With r²SCAN, we obtain for minyulite (KAl<sub>2</sub>(PO<sub>4</sub>)<sub>2</sub>F·4H<sub>2</sub>O) a powder d of 0.44 pm/V, a largest d with pump and harmonic polarised alike of 0.58 pm/V and a Miller ratio of 0.169 pm/V. With r²SCAN, we obtain for CaTi2F10 in C2 a powder d of 0.14 pm/V, a largest d with pump and harmonic polarised alike of 0.21 pm/V and a Miller ratio of 0.083 pm/V. With r²SCAN, we obtain for cubic ordered Hg<sub>0.25</sub>Cd<sub>0.75</sub>Te in P-43m a powder d of 118 pm/V, a largest d with pump and harmonic polarised alike of 161 pm/V, a refractive index of 2.961 and a Miller ratio of 0.251 pm/V. With r²SCAN, we obtain for rhombohedral scandium indium sulfide ScInS<sub>2</sub> in R3m a powder d of 30.7 pm/V, a largest d with pump and harmonic polarised alike of 64.8 pm/V and a Miller ratio of 0.042 pm/V. Calculations on trigonal SrZrTeO<sub>6</sub> in P312 with r²SCAN yield a powder d of 1.00 pm/V, a largest d with pump and harmonic polarised alike of 1.45 pm/V and a Miller ratio of 0.071 pm/V. With r²SCAN, we obtain for triclinic silver indium selenide AgIn<sub>3</sub>Se<sub>5</sub> in P1 a powder d of 50.0 pm/V, a largest d with pump and harmonic polarised alike of 82.9 pm/V and a Miller ratio of 0.180 pm/V. Calculations on hexagonal calcium magnesium hydride Ca<sub>4</sub>Mg<sub>3</sub>H<sub>14</sub> in P-62m with r²SCAN yield a powder d of 0.46 pm/V, a largest d with pump and harmonic polarised alike of 0.67 pm/V and a Miller ratio of 0.017 pm/V. With r²SCAN, we obtain for rhombohedral ZnIn<sub>2</sub>GeO<sub>6</sub> in R3 a powder d of 1.62 pm/V, a largest d with pump and harmonic polarised alike of 2.40 pm/V and a Miller ratio of 0.045 pm/V. Calculations on monoclinic cesium tetraiodomercurate (Cs<sub>2</sub>HgI<sub>4</sub>) in P2<sub>1</sub>/m with r²SCAN+rVV10 yield a powder d of 0.00 pm/V and a largest d with pump and harmonic polarised alike of 0.00 pm/V. Calculations on rhabdophane-type neodymium phosphate with r²SCAN yield a powder d of 0.00 pm/V and a largest d with pump and harmonic polarised alike of 0.00 pm/V. With r²SCAN, we obtain for tetragonal La2NTeF in I-4m2 a powder d of 23.0 pm/V, a largest d with pump and harmonic polarised alike of 31.4 pm/V and a Miller ratio of 0.108 pm/V. With r²SCAN, we obtain for hexagonal PrP<sub>3</sub>O<sub>9</sub>·3H<sub>2</sub>O in P-6 a powder d of 0.17 pm/V, a largest d with pump and harmonic polarised alike of 0.25 pm/V and a Miller ratio of 0.050 pm/V. Calculations on monoclinic KH<sub>4</sub>C<sub>2</sub>PO<sub>6</sub> in P2<sub>1</sub> with r²SCAN yield a powder d of 0.10 pm/V, a largest d with pump and harmonic polarised alike of 0.15 pm/V and a Miller ratio of 0.045 pm/V. Calculations on tetragonal silver mercury aluminum sulfide AgHg<sub>2</sub>AlS<sub>4</sub> in I-42m with r²SCAN yield a powder d of 32.3 pm/V, a largest d with pump and harmonic polarised alike of 44.2 pm/V and a Miller ratio of 0.152 pm/V. Calculations on monoclinic YScGe<sub>2</sub>O<sub>7</sub> in C2 with r²SCAN yield a powder d of 0.81 pm/V, a largest d with pump and harmonic polarised alike of 1.42 pm/V and a Miller ratio of 0.054 pm/V. With r²SCAN, we obtain for BiIn3S4 in Cc a powder d of 41.5 pm/V, a largest d with pump and harmonic polarised alike of 78.2 pm/V and a Miller ratio of 0.067 pm/V.